Calculated properties

compound; space group; system; theory; remark; result
the reaction CH3CH(CH3)CH2CH(CH3)CH3* → CH3CH(CH3)CH2C(CH3)CH3* + H* on Ru(0001); -; -; optB88-vdW//rev-vdW-DF2; not checked against measurements; reaction energy E_rxn, non-interacting separate adsorbates 0.23 eV
amorphous La2O3; -; reaction La-O + HF → La-F + H-O of one molecule with one La-O bond, at one 2.36 Å bond picked for a low transition state, with the attacked La bonded to 6 O, and the leaving O to 3 La at angles of 106° and 106° to the bond, before the molecule comes; r2SCAN+rVV10; a learned potential made the glass; "Bader charge on La at the site of attack 2.07 e; q_Bader(leaving O) -1.36 e"
4H-silicon carbide; -; boron in an interstitial position, spin state with total moment 0 μB for defect charge +3 and 1 μB for defect charge +2, metastable form of the defect at charge +2; DD-r2SCAN; such values missed their lab check; "vertical excitation energy from the defect level to the CBM, initial charge state +2 2.97 eV; vertical photoluminescence energy for hole capture at charge +2 0.53 eV"
BaZrO3 perovskite; -; (001) film at +1% biaxial strain, space group Fmmm; DFT-PBEsol; "not checked against measurements; its symmetry isn't settled; a negative frequency is imaginary"; "lowest optical phonon frequency at q = 0 (20-atom cell, no non-analytic correction) -9 cm⁻¹; highest long-wavelength optical phonon frequency (20-atom cell, no longitudinal-transverse splitting) 775 cm⁻¹"
β-Si3N4(0001) with 6.0 NH2 and 6.0 NH per nm²; -; "O atom (in C12H27HfO3; bonded to C and Hf; accepting an H bond from N; one of 3 alike) of the adsorbed product of the step N-H* + Hf(OtBu)4 → N-Hf(OtBu)3* + tBuOH, coverage 0.67 per nm²"; PBEsol ΔSCF on r2SCAN+rVV10 geometries; "not checked against measurements; the product may have lower forms"; core-level O 1s binding-energy shift (relative to O bonded to C and Hf in gaseous Hf(OtBu)4) -1.32 eV
CCHCCHC adsorbed on Co(0001); -; -; rev-vdW-DF2; -; "net atoms-in-molecules (AIM) charge of the adsorbate -1.36 e; Δφ on adsorption at 0.85 nm² per adsorbate -0.39 eV; ω_max of the adsorbate (harmonic) 2985 cm⁻¹"
InGaZnO4 in the amorphous phase; -; "In atom (bonded to 5 O and 1 H; to 6 O without the defect; 2.09 Å from the defect) at an O vacancy holding one H (charge +1; as H on metal; the missing O was bonded to 3 In and 1 Zn; nearest metals Zn at 1.8 Å, In at 2.2 Å, In at 2.3 Å, In at 2.5 Å and Zn at 3.0 Å)"; HSE06 on r2SCAN geometries; "such values missed their lab check, which had only other elements; a learned potential made the glass"; nuclear quadrupole interaction constant C_Q(¹¹⁵In) -235 MHz
dissociative electron attachment to gas-phase CoF4 yielding F⁻ and CoF3; -; -; ωB97M-V//ωB97X-D3(BJ); not checked against measurements; thermodynamic threshold (T = 0 K) -1.83 eV
NHN adsorbed on Mo(111); -; -; RPBE//rev-vdW-DF2; the same calculation in rev-vdW-DF2 missed its lab check; E_f (vs. NH3(g), H2(g)) 1.28 eV
wurtzite gallium nitride; P63mc; nickel in an interstitial position, charge +2, spin 1, about C3v symmetry, nucleus: Ga with 4 N at 1.84 to 2.06 Å and 1 Ni at 2.29 Å, 2.29 Å from the atom with the most spin, mean of 3 alike; DFT-HSE06; -; "⁶⁹Ga quadrupolar coupling constant CQ -52.2 MHz; electric field gradient asymmetry parameter 0.22; site spin magnetisation (Voronoi-cell integration) -0.005 electrons; s-orbital spin population in the atom's PAW sphere -0.002 electrons; p-orbital spin population in the atom's PAW sphere -0.002 electrons"
interstitial F in amorphous In-Ga-Zn-O with an In:Ga:Zn atomic ratio of 2:2:1; -; site mean, EF set to the CBM, μ = ½E(F2); DFT-r2SCAN; "a learned potential made the glass; not checked against measurements"; energy of formation for charge state -1 -3.24 eV
Ge-doped polar orthorhombic (Pca2_1) Hf0.5Zr0.5O2 with Ge on 3.12% of the cation sites and uncompensated vacancies on 1.56% of the O sites; -; zero external stress, one Zr16Hf15GeO63 SQS supercell, one domain, index 1 for the long axis and 3 for the polar axis, pointing along P relative to fluorite; DFT-HSE06; not checked against measurements; "C44 90 GPa; C55 80 GPa; C66 116 GPa"